Lu2Sc2Ge3 (P-6m2) (under 6 GPa) was studied in PBEsol, where its cell length a equals 4.414 angstrom, its c-axis lattice parameter equals 9.586 angstrom, its density ρ equals 6.752 g/cm³, its nearest-neighbor distance averaged over all atoms equals 2.613 angstrom and its first-shell ⟨d⟩ at the Ge site equals 2.699 angstrom.
Within PBE, RuRhCo2 (Cm) is found to have a cell length a of 9.475 angstrom, a b-axis lattice constant of 2.649 angstrom, a c-axis lattice parameter of 4.483 angstrom, a density ρ of 10.75 g/cm³, a nearest-neighbor distance averaged over all atoms of 2.545 angstrom and a lattice parameter β (conventional cell) of 117.9 °.
InGa4AlN6 (Cm) (+2% biaxial strain in the (010) plane) was studied in PBEsol, where its cell length a equals 12.14 angstrom, its b-axis lattice constant equals 3.182 angstrom, its c-axis lattice parameter equals 7.842 angstrom, its density ρ equals 5.738 g/cm³, its nearest-neighbor distance averaged over all atoms equals 1.960 angstrom and its minimum first-shell coordination distance d_min of Ga equals 1.942 angstrom.
cubic BaTiO3 (Pm-3m) (+3% uniaxial strain along [111]) was studied in PBEsol, where its cell length a equals 3.997 angstrom, its density ρ equals 6.069 g/cm³, its nearest-neighbor distance averaged over all atoms equals 2.157 angstrom, its minimum first-shell coordination distance d_min of O equals 1.998 angstrom, its longest O–neighbour distance in the first coordination sphere equals 1.998 angstrom and its strain averaged over the two transverse directions equals -0.604 %. Experimentally, unstrained BaTiO3 (cubic perovskite, Pm-3m) has a = 4 Å and a density of 6 g/cm³ (approximate).